When a Pt$_{i}$ center in RuSi (#221) is calculated with PBEsol on r²SCAN geometries (remark: not checked against measurements; it pushes an atom of Si off its site), the heat of solution of Pt from bulk platinum is 7.75 eV. When an O atom (bonded to 2 Ga and 1 Zn; 3.24 Å from the defect) at an O vacancy holding one H (charge +1; as H on metal; the missing O was bonded to 2 In and 1 Ga; nearest metals Ga at 1.9 Å, In at 1.9 Å, In at 2.5 Å, Ga at 2.9 Å and Zn at 3.0 Å) in amorphous multicomponent oxide with In, Ga and Zn cations in a mole ratio of 2:3:1 is calculated with LAK on r²SCAN geometries (remark: such values missed their lab check; a learned potential made the glass), the electric quadrupole coupling constant C_Q of the O-17 nucleus is 5.29 MHz. When an O atom (bonded to 3 In and 1 Zn; 3.50 Å from the defect) at an O vacancy with one H 2.8 Å away (charge -1; as H on metal; the missing O was bonded to 3 In; the metals nearest to the vacant site are In at 1.6 Å, In at 1.8 Å, In at 2.3 Å, In at 3.2 Å and Ga at 3.6 Å) in amorphous multicomponent oxide with In, Ga and Zn cations in a mole ratio of 3:1:1 is calculated with LAK on r²SCAN geometries (remark: such values missed their lab check; a learned potential made the glass; it may ionize in a larger cell; metals trap two of the electrons, and in HSE06 such forms are almost never as stable as charge +1), the electric quadrupole coupling constant C_Q of the O-17 nucleus is 3.05 MHz. We ran rev-vdW-DF2//r²SCAN+rVV10 on AlEt3 adsorbed on Ge(100)-(2×1), with one OH and one H on each dimer, and every OH on the same side of the row (coverage 0.78 per nm², reacted: split into AlC4H11O (with OH from the surface, on O) and C2H5 (on Ge), 1 Al-C bond opened) (remark: not checked against measurements; counts from the monomer, though the vapour can be largely dimers; other products may be lower) and found that its reactive adsorption energy from the gas (negative if exothermic) is -2.64 eV. We ran LAK on r²SCAN geometries on an O atom (bonded to 3 Ga and 1 Zn; to 2 Ga and 1 Zn without the defect; 2.44 Å from the defect) at interstitial H (charge -1; as H on metal; nearest metals Ga at 1.6 Å, Ga at 2.0 Å, Ga at 2.5 Å, Ga at 3.1 Å and Zn at 3.4 Å) in amorphous Ga-Zn oxide (Ga:Zn = 2:1) (remark: such values missed their lab check; a learned potential made the glass; usually not the lowest form at this charge) and found that its electric quadrupole coupling constant C_Q of the O-17 nucleus is 2.50 MHz. When the etch step (*Si)2(*SiF)SiF + F2(g) → (*Si)2SiF2 + *SiF2 (F2 breaking the Si-Si dimer bond; doped with P; P in place of a subsurface Si, two bonds from the site) on Si(100)-(2×1):F with one F per dimer atom (supercell cross-section 1.18 nm²) is calculated with rev-vdW-DF2//r²SCAN+rVV10 (remark: not checked against measurements; a state is metallic, and so sensitive to the k-mesh; for very heavy doping, and the dopant's effect is uncertain by about 0.1 eV), the E(product) − E(separated reactants) is -7.85 eV. When the vapor-phase ligand metathesis of PtF$_{6}$ with BCl$_{3}$ giving PtClF$_{5}$ and BCl$_{2}$F is calculated with PW6B95-D3(BJ)//ωB97X-D3(BJ) (remark: not checked against measurements; strong spin-orbit coupling is left out), the reaction enthalpy ΔH$_{r}$ (298 K) is -145.7 kJ mol⁻¹. We ran r²SCAN+rVV10 on the band of the in-plane vibration of H bonded to three Ru (the lower in wavenumber of 2 such; one mode per cell) at the reacting site after the step MeOH → OMe* + H* (MeOH dissociates at a bond to H) on Ru(0001)-(2×2)-O (hcp hollow, 1/4 ML) (supercell cross-section 1.0 nm²) (remark: not checked against measurements; the product may have lower forms) and found that its IR intensity per cell from the dynamic dipole normal to the surface is 0.0 km/mol. We ran CCSD(T)//ωB97X-D3(BJ) on the gas-phase dissociative ionization e⁻ + ZnMe2(NCMe) → ZnMe(NCMe)⁺ + CH3 + 2 e⁻ (NCMe: acetonitrile) (remark: not checked against measurements) and found that its 0 K thermochemical threshold energy is 7.97 eV. When an ordered monolayer of the alkyne C20H38 (R-C≡CH → RCC* + ½ H2, R = octadecyl) on bare Ir(111) surface (coverage 5.24 molecules nm⁻², 1 per surface cell) is calculated with BEEF-vdW on rev-vdW-DF2 geometries (remark: this kind of calculation missed its lab check; such changes were mostly too negative), the overlayer-induced change in work function ΔW is -2.47 eV. We ran one-shot HSE06 on r²SCAN+rVV10 orbitals and geometries on an unsupported ultrathin film of alpha-phase Ga$_{2}$O$_{3}$ (corundum, R$\bar{3}$c) consisting of 10 cation layers parallel to (10$\bar{1}$0) (5.0 x 5.0 x 13.4 Å reference cell for hkl, uncovered surfaces) (remark: this method missed its lab check; the k-mesh can miss a band edge) and found that its ionization energy from the bulk VBM averaged over both surfaces is 8.58 eV. We ran rev-vdW-DF2 on Rh(EtCp)(CO)2 adsorbed on Rh(111) precovered with 7.6 O per nm² (1.57 nm² cell) (remark: the layer rearranges into a higher form than its reference, and a lower one may exist; the layer has a lower arrangement that the search missed; the search may have missed a lower arrangement of the layer) and found that its Bader net charge Q$_{ads}$ is 0.26 e, its work function shift upon adsorption is -1.23 eV and its wavenumber of the stiffest harmonic adsorbate mode is 3162 cm-1. We ran r²SCAN+rVV10 on w-ZnS:Ca with Ca at 4.17% of cation sites (0 GPa, Zn$_{46}$Ca$_{2}$S$_{48}$ quasirandom supercell, single configuration) and found that its volume/cation is 39.50 Å^3, its c/a is 1.637 and its u$_{avg}$ (wurtzite internal parameter) is 0.3748. We ran r²SCAN + T-matrix and Boltzmann transport on a Ge$_{As}$ center in B3 AlAs (charge state +1, 2 unpaired electrons, free-carrier scattering neglected, defect concentration 1 × 10²⁰ cm⁻³) (remark: this method missed its lab check on dopants that give free carriers; the defect's scattering is probably a little low; leaves out scattering by the defect's spin or reorientation; rough, as its electronic state depends on the k-points; sensitive to a small gap between the defect's levels) and found that its κ$_{ph}$ at T = 200 K is 46.1 W m⁻¹ K⁻¹, its κ$_{ph}$ at T = 400 K is 27.9 W m⁻¹ K⁻¹ and its κ$_{ph}$ at T = 600 K is 20.6 W m⁻¹ K⁻¹. When N$_{2}$O(ads) → N$_{2}$(ads) + O(ads) on Mo(110) at an O precoverage of 10.7 nm⁻² (cell cross-section 1.12 nm^2) is calculated with harmonic transition-state theory on optB88-vdW//rev-vdW-DF2 (remark: the same calculation in rev-vdW-DF2 missed its lab check on clean surfaces' barriers; the layer has a lower arrangement that the search missed; the layer rearranges into a higher form than its reference, and a lower one may exist), the log10 of the reverse rate constant in s⁻¹ at 300 °C, per site at unit coverages is -16.9 and the log10 of the reactive sticking coefficient at 300 °C, neglecting site blocking by the layer is 0.0. When V$_{B}$-O$_{N}$ in c-BN (0 charge state, spin-1, near-C_3v symmetry) is calculated with PBEsol on HSE06 geometries (remark: such values missed their lab check; not corrected for spin contamination), the spin-spin dipolar zero-field splitting parameter D is 3293 MHz and the magnitude of the zero-field splitting parameter E (spin-spin contribution only) is 0.00 MHz.